## KAl8SnBi2Sb7 (space group R3m)
HSE results
calculated least direct gap: 0.60 eV

## Mg$_{3}$(SO$_{4}$)$_{2}$(OH)$_{2}$ (space group P4$_{3}$2$_{1}$2, No. 96)
HSE results
calculated least direct gap: 7.84 eV

## InAl$_{2}$BiSb$_{2}$ (space group Imm2, No. 44)
HSE results
calculated least direct gap: 0.81 eV

## KSn$_{2}$Br$_{5}$ (space group I4/mcm, No. 140)
HSE results
calculated least direct gap: 3.15 eV

## KFe2SbO6 (space group R-3)
r2SCAN+U results
calculated least direct gap: 2.54 eV

## FeSbO$_{4}$ (space group Cmmm, No. 65)
r2SCAN+U results
calculated least direct gap: 2.33 eV

## cubic Sm$_{2}$O$_{3}$
HSE results
remark: 4f levels left out
calculated least direct gap: 5.30 eV
expt.: band gap 5.0 eV (cubic)

## GaTeCl (space group Pbca, No. 61)
HSE06+D3 results
calculated least direct gap: 3.46 eV
density: 4.56 g/cm³
energy above competing phases: 20 meV/atom
expt.: GaTeCl (phase not stated): density 4.17 g/cm³